{"compound": "In2TlH3F6", "space_group": "No. 12", "method": "PBEsol", "maximum zone-centre vibrational frequency of the computational cell [cm⁻¹]": 1461}
{"compound": "NiPtCoW", "space_group": "No. 2", "method": "MACE-MPA-0 (machine-learned potential)", "maximum zone-centre vibrational frequency of the computational cell [cm⁻¹]": 242.2}
{"compound": "MnZnCl2", "space_group": "C2/m", "system": "on the lattice of MnHgCl2", "method": "PBEsol", "maximum zone-centre vibrational frequency of the computational cell [cm⁻¹]": 256.3, "maximum spin magnetic moment on a single atom [Bohr magnetons]": 4.390}
{"compound": "NbCo", "space_group": "No. 123", "method": "PET-OMat-S (machine-learned potential)", "maximum zone-centre vibrational frequency of the computational cell [cm⁻¹]": 256.2}
{"compound": "ZnHg3Te4", "space_group": "No. 38", "method": "PBEsol", "maximum zone-centre vibrational frequency of the computational cell [cm⁻¹]": 162.5}
{"compound": "Cd3HgTe4", "space_group": "No. 25", "method": "r²SCAN", "maximum zone-centre vibrational frequency of the computational cell [cm⁻¹]": 150.6}
{"compound": "Na2BrCl", "space_group": "No. 65", "method": "PBEsol", "maximum zone-centre vibrational frequency of the computational cell [cm⁻¹]": 205.6}
{"compound": "ZrBiSe", "space_group": "C2/m", "method": "PET-OMAD-S (machine-learned potential)", "maximum zone-centre vibrational frequency of the computational cell [cm⁻¹]": 217.4}